Calculated properties

r2SCAN+rVV10 predicts that the reaction Zr-O + H2O → Zr-OH + H-O of one molecule with one Zr-O bond in amorphous ZrSiO4 (at one 2.23 Å bond picked as typical, with the attacked Zr bonded to 7 O, and the leaving O to 4 Zr at angles of 97°, 109° and 140° to the bond, with the molecule beside it, before it reacts) (remark: a learned potential made the glass; other bonds change too) has an attacked-Zr Bader charge of 2.73 e, a QTAIM charge of the leaving O atom of -1.32 e, a Bader charge of the molecule-derived O of -1.32 e and a Bader effective charge of the H atom that undergoes transfer of 0.66 e.